Compound & Case & Theory & Remark & Result \\
\hline
non-crystalline In–Ga–Zn oxide with [In]:[Ga]:[Zn] = 4:1:1 & metal with a share of the trapped electrons at an O vacancy (charge 0) & LAK ΔSCF on r2SCAN geometries & not checked against measurements; a learned potential made the glass; some sites may ionize in a larger cell; some sites aren't minima in HSE06; some sites include a lasting rearrangement of the glass & average In 3d binding energy shift for 36 sites occupied by In, with respect to the In average in the defect-free film -0.27 eV; lowest In 3d binding energy shift among 36 In sites with respect to the In average in the defect-free film -0.64 eV; In 3d BE shift vs. the defect-free film's In mean (highest of 36 sites occupied by In) 0.19 eV; 1σ width of the In 3d core-level shift (CLS) distribution for the 36 sites where that species is In 0.22 eV; mean In 3d core-level binding-energy shift over the 5 sites bonded to 3 O (relative to the In mean in the defect-free film) -0.14 eV; mean In 3d core-level binding-energy shift over the 24 sites bonded to 4 O (relative to the In mean in the defect-free film) -0.31 eV \\
non-crystalline In–Ga–Zn oxide with [In]:[Ga]:[Zn] = 2:1:3 & Zn atom (neighbours O at 1.89, 1.93, 2.10 and 2.12 Å; nearest metal Zn at 2.89 Å; 2.23 Å from the defect) at an O vacancy holding one H (charge 0; as H on metal; the missing O was bonded to 1 In and 2 Zn; nearest metals Zn at 1.9 Å, In at 2.2 Å, Zn at 2.2 Å, In at 2.8 Å and Zn at 3.1 Å) & HSE06 on r2SCAN geometries & not checked against measurements; a learned potential made the glass; it may ionize in a larger cell; the isotropic part lacks core polarization; this form is never the stable one in HSE06 & isotropic value of the ⁶⁷Zn hyperfine A tensor 22.9 MHz; ⁶⁷Zn hyperfine principal value (smallest in magnitude) 15.8 MHz; principal value of A(⁶⁷Zn) with the second-largest magnitude 20.7 MHz; largest-magnitude principal value of the ⁶⁷Zn hyperfine tensor 32.1 MHz \\